Relaxed structures from a DFT study of the reaction O-SnCl3* + H2O → O-SnCl2(OH)* + HCl (co-reactant's ligand exchange; following O-H* + SnCl4 → O-SnCl3* + HCl; the grafted Sn is bonded to one O and one OH of the surface) on amorphous InGaZnO4 with 6.9 OH per nm²

They can include metastable forms, forms that only their symmetry keeps from distorting, and reference structures, such as a clean host or a free molecule. Many lattices were held, and may come from another functional. Learned potentials proposed many of the starting structures, and made any amorphous part.

A slab (2 Cl, 12 Ga, 14 H, 12 In, 56 O, 1 Sn and 12 Zn atoms), relaxed in r2SCAN+rVV10 with the first 49 atoms held:
109
Lattice="10.829 0 0 0.3179 10.7511 0 0 0 27.5" pbc="T T F"
H 6.159 1.301 6.038
H 9.985 6.903 6
O 6.706 1.677 6.732
H 1.831 8.44 6.737
O 10.09 6.826 6.95
O 8.868 9.608 7.05
H 6.772 5.285 7.134
O 2.513 8.651 7.381
H 3.297 10.146 7.561
Zn 3.717 7.121 7.902
Zn 6.086 3.032 8.03
O 6.423 4.947 7.963
O 2.601 5.678 8.016
In 7.698 0.346 8.124
Zn 0.766 6.134 8.088
Ga 9.493 8.29 8.071
O 3.888 10.652 8.162
O 5.386 7.717 8.442
O 4.489 2.702 9.114
O 0.259 7.92 9.051
O 1.716 3.176 9.243
Zn 1.709 9.127 9.236
Ga 4.83 9.322 9.173
O 7.258 2.042 9.269
In 2.622 1.39 9.402
H 9.552 5.044 9.396
O 10.501 5.272 9.447
O 6.345 10.305 9.376
O 8.415 7.617 9.45
In 3.377 4.463 9.578
In 6.727 6.307 9.645
O 9.246 10.389 9.787
O 0.994 0.127 9.881
O 3.435 8.629 10.243
In 5.629 1.426 10.6
O 8.09 4.944 10.619
O 4.987 5.459 10.582
Ga 10.218 0.599 10.681
O 9.913 2.411 10.734
Zn 8.079 2.971 10.749
In 10.23 7.105 10.838
In 7.68 9.351 10.783
In 0.573 3.853 10.89
O 3.678 0.929 11.12
O 2.184 5.177 11.183
Zn 4.381 7.154 11.381
O 6.287 7.765 11.385
O 6.467 2.804 11.964
Zn 2.419 8.977 11.968
O 0.566 8.516 11.877
O 6.601 0.102 11.981
O 10.43 5.533 12.214
O 1.526 2.397 12.338
Zn 5.681 4.594 12.285
Ga 8.682 5.011 12.424
O 8.78 8.305 12.37
O 10.023 0.35 12.562
Ga 2.916 1.243 12.803
O 3.245 7.348 12.873
Ga 10.243 9.313 13.086
O 8.915 3.333 13.173
O 7.156 5.71 13.2
Ga 7.138 7.577 13.188
In 2.221 5.451 13.263
O 2.863 10.232 13.324
In 6.464 1.279 13.615
O 4.196 4.664 13.601
In 10.736 2.2 13.67
O 4.347 1.693 13.929
O 5.826 8.68 13.989
Zn 3.98 8.622 14.146
O 0.943 4.097 14.628
Ga 4.669 3.335 14.74
O 1.162 6.703 14.659
Ga 8.27 3.474 14.934
O 10.656 9.552 14.883
Zn 1.712 10.236 14.947
O 1.341 1.347 15.043
O 6.5 3.014 14.955
O 8.033 7.858 15.019
H 1.723 7.365 15.121
O 7.218 0.067 15.152
O 9.387 2.086 15.425
O 9.101 4.995 15.511
Ga 6.793 9.185 15.477
O 2.736 8.701 15.642
Zn 9.049 0.224 15.678
Ga 10.98 5.505 15.722
Ga 8.364 6.532 16.274
In 1.62 2.872 16.392
O 3.734 3.378 16.356
H 3.108 8.738 16.533
Zn 10.622 8.644 16.72
O 10.128 6.872 16.83
H 10 2.293 16.864
H 3.915 4.162 16.89
O 5.827 8.941 17.001
O 1.244 4.842 17.175
O 6.95 6.175 17.317
H 6.423 6.983 17.426
O 10.017 10.351 17.41
O 10.653 2.382 17.627
H 6.085 9.543 17.707
H 2.87 0.746 18.009
O 2.114 1.343 17.997
H 0.787 4.901 18.023
Sn 0.263 0.568 18.431
Cl 1.651 9.059 18.507
Cl 10.659 0.873 20.67
